First-principles data

compound	space group	system	method	remark	result	lab value
Co1 La4 Te2	I4/mmm	-	PET-OMat-S (machine-learned potential)	-	bulk modulus K 43 GPa	-
Au1 Fe1 Pt2 (11$\bar{2}$0)	R$\bar{3}$m	5.5 Å film	r2SCAN+rVV10	doubtful: it includes the strain energy of another functional's geometry	surface energy per unit area 2.2 J m-2	-
Hf1 Nb1 Sn1 (100)	I4/mmm	8.0 Å film	GGA-PBEsol	-	work function 4.4 eV	-
C15 NbCr$_2$	Fd$\bar{3}$m	Cr-site vanadium, 1 in 16	MS0	-	density of states within about 0.4 eV of the Fermi energy 0.922 states/eV per atom	-
Hf2 S7 Se1 Sn2	P3m1	Sn-site In (InSn) (next to 6 S), 1 in 6	r2SCAN+D3(BJ)	-	length of lattice vector a 3.658 Å; unit cell dimension c 23.87 Å; ⟨d$_{NN}$⟩ (dopant site, 6-fold coordination) 2.614 Å; relative variation of the volume per atom -0.295 %	-
Au6 Ge3 Sr2	P31m	neutral Au vacancy (VAu) (10-fold site), 33-atom cell	r²SCAN	-	mean outward relaxation of the nearest neighbours around the defect -0.097 Å; largest host-atom relaxation distance 0.201 Å	-
Cd4 Mg3 S4 Se3	P1	S-site Te (TeS) (next to 1 Cd and 3 Mg), 1 in 8	GGA-PBEsol	-	calculated largest spacing between adjacent energy levels near the Fermi level 1.391 eV; calculated occupied-unoccupied gap 1.391 eV	-
Ni4 Pt1 Sc5	P4/mmm	-	HISS	-	calculated band gap E$_g$ 0.0 eV	-
Te	Pm$\bar{3}$m	-	r²SCAN	-	density of states within about 0.4 eV of the Fermi energy 0.570 states/eV per atom	-
Ge1 Mn1 Sc1 (001)	P4/nmm	13.4 Å film	HSE	-	calculated band gap E$_g$ 0.0 eV	-
Se3 Sn2 Sr1	-	slab model of the (010) surface, about 11 Å thick (on the ordered crystal's own axes), with S for the outermost Se	HSE	-	calculated min. direct gap 1.504 eV	-
Al2 S1 Si1 (110)	I$\bar{4}$2d	7.8 Å film	GGA-PBEsol	-	EA 4.5 eV	-
SrCaRu2O6	Amm2	-	HSE12s	-	density of states within about 0.4 eV of the Fermi energy 0.265 states/eV per atom	-
C1 Hf1 Te1 Zr1	P6$_3$mc	Te-site I (ITe), 1 in 8	r²SCAN	doubtful	ΔE$_{sub}$ 1.0 eV	-
tetragonal AgInS$_2$	-	In-site Ta (TaIn), 1 in 8	vdW-DF	doubtful: the moment doesn't fit the electron count, so bands are partly filled on this k-mesh	calculated largest spacing between adjacent energy levels near the Fermi level 0.914 eV; calculated occupied-unoccupied gap 0.000 eV	undoped AgInS2 (chalcopyrite, I-42d): band gap = 1.9 eV (298 K, low-temperature form)
Co1 Ge1 Ir1 Mn1	F$\bar{4}$3m	-	HSE	-	c$_{44}$ 107.4 GPa; highest spin moment of any atom 3.870 μ_B; VRH Poisson's ratio 0.316	-